PrSn2 (space group Cmmm), (061) surface | DFT-r2SCAN | work function Φ 4.09 eV
Al2PrSi2(0001) surface (space group P-3m1) | r2SCAN+rVV10 | work function Φ 4.37 eV
V<sub>6</sub>AlGe(112) surface (space group #123) | DFT-r2SCAN | work function Φ 4.53 eV
Zr<sub>2</sub>Ga(312) surface (space group #140) | DFT-r2SCAN | work function Φ 3.84 eV
BaSb<sub>8</sub>(101) surface (space group #2) | DFT-r2SCAN | work function Φ 3.62 eV
BaIn<sub>2</sub>Ge<sub>2</sub>(10-11) surface (space group #164) | DFT-PBEsol | work function Φ 3.43 eV
HoPt4 (space group Cmmm), (010) surface | DFT-r2SCAN | work function Φ 5.21 eV
Pd<sub>5</sub>ZnP(112) surface (space group #123) | DFT-r2SCAN | work function Φ 4.87 eV
TaNb<sub>4</sub>Ge<sub>3</sub>(111) surface (space group #140) | DFT-r2SCAN | work function Φ 4.23 eV
SmCuIn2 (space group I4/mmm), (116) surface | DFT-r2SCAN | work function Φ 3.70 eV
Ti10In3Sb3 (space group P-62m), (10-11) surface | DFT-r2SCAN | work function Φ 3.89 eV
BiSc<sub>3</sub>Te<sub>2</sub>(010) surface (space group #71) | r2SCAN+rVV10 | work function Φ 3.48 eV